Simulation summary

With r²SCAN+rVV10, from the optical spectrum, we obtain for tetragonal Ni3CuBe2 (space group P4/mmm, no. 123) a conduction-electron plasma energy of 5.59 eV.
Calculations on orthorhombic VFe2AlB4 (space group Pmmm, no. 47) with r²SCAN, from the optical spectrum yield a conduction-electron plasma energy of 2.76 eV.
With r²SCAN, from the optical spectrum, we obtain for Hf2S (space group Pnnm) a conduction-electron plasma energy of 2.70 eV.
With r²SCAN, from the optical spectrum, we obtain for monoclinic LiCa2Ga3 (space group Cm, no. 8) a conduction-electron plasma energy of 3.84 eV.
With r²SCAN, from the optical spectrum, we obtain for A15 Nb3Ga a conduction-electron plasma energy of 4.57 eV.
With r²SCAN+rVV10, from the optical spectrum, we obtain for hexagonal CsLa3Te4 (space group P63/mmc, no. 194) a conduction-electron plasma energy of 2.50 eV.
Calculations on tetragonal TiTaMo (space group I4mm, no. 107) with r²SCAN+rVV10, from the optical spectrum yield a conduction-electron plasma energy of 5.46 eV.
Calculations on C15 SrPt2 with r²SCAN, from the optical spectrum yield a conduction-electron plasma energy of 4.47 eV.